bare TiC(100) against amorphous SiO2 terminated by 4.1 OH per nm², initial uptake of MoOCl4 with no inhibitor, precursor pressure of 10 Pa by transition-state theory on rev-vdW-DF2//r2SCAN+rVV10 (no better than guessing on published processes) (remark: this method missed its lab check on sticking probabilities; first steps on ideal surfaces, not a film's selectivity; one patch of a glass that a learned potential made; the slab has a lower form; this approach missed its lab check on selectivity; uptake on TiC(100) may be too high) → log10 of the uptake rate on TiC(100) over that on SiO2 (250 °C) 2.3, log10 of the uptake rate on TiC(100) over that on SiO2 (400 °C) 2.9, log10 of the uptake rate on TiC(100) over that on SiO2 (550 °C) 3.2